Simulation summary

compound & system & functional & remark & result \\
\hline
initially bare 4H-SiC(11$\bar{2}$0) after adsorption of 11.2 H per nm² & reaction 1/2 H2(g) → H(surface), 1.07 nm² cell & rev-vdW-DF2//r2SCAN+rVV10 & r2SCAN+rVV10 missed its lab check on metals & mean reaction energy (from zero up to this coverage) -1.21 eV; mean reaction energy (from 7.5 per nm² up to this coverage) -1.22 eV \\
diamond(100)-(2×1), with one H on each dimer atom, after replacing 11.9 H per nm² by Br & reaction H(surface) + HBr(g) → Br(surface) + H2(g), 1.01 nm² cell & r2SCAN+rVV10 & this method missed its lab check on metals; a rebuilt layer, which a real surface needn't reach & mean reaction energy (from zero up to this coverage) 1.76 eV; mean reaction energy (from 7.9 per nm² up to this coverage) 3.73 eV \\